Crystal & Space group & System & Method & Remark & Result \\
\hline
SnSiP₂ & No. 122 & - & GGA-PBEsol & - & density of states within about 0.2 eV of the Fermi level 0.120 states/eV per atom \\
TiF3Cl & Pm-3m & - & r²SCAN & - & formation energy -2.63 eV per atom \\
ScAl₂Ga₂N₅ & No. 119 & +1% (001) biaxial strain & HSE & - & volume 11.6 Å³ per atom \\
MgCdZn₂O₄ & No. 160 & +3% (112̄0) biaxial strain & MACE-MPA-0 (machine-learned potential) & - & volume 13.9 Å³ per atom \\
Rb₃KZn₂Pb₂ & No. 6 & cell parameters taken from Rb₃KCd₂Pb₂ & LDA & - & calculated band gap 0.00 eV \\
CuNi₄In & No. 187 & - & SevenNet-l3i5 (machine-learned potential) & without LO-TO splitting & highest zone-center phonon 270 cm⁻¹ \\
Ru₃Pd₃Al₅Ga & No. 35 & - & LAK & - & density of states within about 0.4 eV of the Fermi level 0.210 states/eV per atom \\
YLu2Ag3 & P4/mmm & - & SevenNet-l3i5 (machine-learned potential) & - & formation energy -0.35 eV per atom \\
Sr₅CaO₆ & No. 12 & -3% (010) biaxial strain & r²SCAN & - & calculated smallest direct gap 3.752 eV \\
cubic antiperovskite Ca₃SnO & - & +1.5% (110) biaxial strain & r2SCAN+rVV10 & doubtful: the gap is so narrow that the bands may be crossed or inverted & calculated band gap 0.09 eV \\
Cu₂NiMoO₆ & No. 146 & - & SevenNet-0 (machine-learned potential) & - & bulk modulus 112 GPa \\
GeC & No. 194 & -3.6% strain applied along the [0001] axis & r2SCAN+rVV10 & - & lowest optical phonon at the zone centre (negative if imaginary) 52.94 cm⁻¹ \\